DFT results

| crystal | symmetry | method | V/N [Å3/atom] |
|---|---|---|---|
| TiSrCl6 | P-1 | r2SCAN+rVV10 | 26.8 |